Simulation summary

At the r²SCAN+U level, Ni2MgTeO6 [No. 14] shows a conduction-band effective mass of 0.40 m₀.
According to r²SCAN+rVV10, C20H16Cl2O4 [No. 2] has a conduction-band effective mass of 6.00 m₀.